Calculated properties

We ran r2SCAN+U+rVV10 on cubic Ni2SiO4 (Fd-3m, cubic) and found that its bulk elastic modulus is 230 GPa. In experiments on it, the bulk modulus is 227 GPa (spinel, isothermal, K' fixed at 4).